[ωB97M-V without VV10//ωB97X-D3(BJ)] gaseous HNEtMe, name: ethylmethylamine: permanent electric dipole moment = 0.95 D, average static electronic dipole polarizability = 7.63 Å^3
[ωB97X-V] gaseous MoH(OSi(NH2)3)F4: magnitude of the dipole moment = 6.18 D
[PBE0-D3(BJ)] gaseous Nb(NtBu)(NEtMe)3: permanent electric dipole moment = 0.97 D, ε_HOMO = -5.58 eV, theoretical H-L gap = 5.32 eV, ZPE correction to the electronic energy = 1198.8 kJ mol⁻¹, S° at T = 298 K = 727 J/(mol K), harmonic ν̃ of the most intense IR band = 2977 cm^-1
[scalar-relativistic r²SCAN] an isolated pair of neutral As and Te atoms, lowest electronic state found, positive if the Te end is positive: dipole moment at a separation of 0.8 Å = -0.89 D, dipole moment at a separation of 0.9 Å = -0.20 D, dipole moment at a separation of 1 Å = 0.29 D, dipole moment at a separation of 1.1 Å = 0.53 D, dipole moment at a separation of 1.2 Å = 0.65 D, dipole moment at a separation of 1.3 Å = 0.72 D
[scalar-relativistic r²SCAN] single gas-phase pair of neutral O and Zr atoms, lowest electronic state found, positive if the Zr end is positive: dipole moment at a separation of 0.15 Å = 2.76 D, dipole moment at a separation of 0.2 Å = 2.51 D, dipole moment at a separation of 0.25 Å = 0.22 D, dipole moment at a separation of 0.3 Å = 0.40 D, dipole moment at a separation of 0.35 Å = 0.59 D, dipole moment at a separation of 0.4 Å = 0.92 D
[scalar-relativistic r²SCAN] single gas-phase pair of neutral Be and Ar atoms, lowest electronic state found, positive if the Ar end is positive: dipole moment at a separation of 0.3 Å = -3.75 D, dipole moment at a separation of 0.35 Å = -3.37 D, dipole moment at a separation of 0.4 Å = -3.05 D, dipole moment at a separation of 0.45 Å = -2.78 D, dipole moment at a separation of 0.5 Å = -2.56 D, dipole moment at a separation of 0.6 Å = 1.30 D
[ωB97M-V without VV10//ωB97X-D3(BJ)] gaseous Nb(OH)4, name: tetrahydroxoniobium: permanent electric dipole moment = 0.04 D
[ωB97M-V without VV10//ωB97X-D3(BJ)] gaseous AsH2(OEt), name: ethoxyarsine: permanent electric dipole moment = 1.27 D
[ωB97X-D3(BJ)] gaseous Ru(CH3CH)Cp(CO)2: magnitude of the dipole moment = 2.87 D
[ωB97M-V without VV10//ωB97X-D3(BJ)] gaseous 1-C6H12, name: 1-hexene: permanent electric dipole moment = 0.33 D, average static electronic dipole polarizability = 11.6 Å^3
[scalar-relativistic r²SCAN] single gas-phase pair of neutral V and Bi atoms, lowest electronic state found, positive if the Bi end is positive: dipole moment at a separation of 2.2 Å = -3.48 D, dipole moment at a separation of 2.4 Å = -3.62 D
[scalar-relativistic r²SCAN] single gas-phase pair of neutral Ne and Zn atoms, lowest electronic state found, positive if the Zn end is positive: dipole moment at a separation of 0.15 Å = -4.55 D, dipole moment at a separation of 0.2 Å = -4.18 D, dipole moment at a separation of 0.25 Å = -3.61 D, dipole moment at a separation of 0.3 Å = 0.36 D, dipole moment at a separation of 0.35 Å = 1.16 D, dipole moment at a separation of 0.4 Å = 1.75 D
[ωB97M-V without VV10//ωB97X-D3(BJ)] gaseous GaEtCl2, name: dichloro(ethyl)gallium: permanent electric dipole moment = 3.05 D
[scalar-relativistic r²SCAN] an isolated pair of neutral Si and Cl atoms, lowest electronic state found, positive if the Cl end is positive: dipole moment at a separation of 1.5 Å = 2.38 D, dipole moment at a separation of 1.6 Å = 1.95 D, dipole moment at a separation of 1.8 Å = 0.92 D
[scalar-relativistic r²SCAN] single gas-phase pair of neutral H and He atoms, lowest electronic state found, positive if the He end is positive: dipole moment at a separation of 0.05 Å = -0.01 D, dipole moment at a separation of 0.07 Å = 0.01 D, dipole moment at a separation of 0.1 Å = 0.04 D, dipole moment at a separation of 0.125 Å = 0.08 D, dipole moment at a separation of 0.15 Å = 0.14 D, dipole moment at a separation of 0.2 Å = 0.34 D
[ωB97M-V without VV10//ωB97X-D3(BJ)] gaseous Si(NHtBu), name: (tert-butylamido)silicon: permanent electric dipole moment = 2.36 D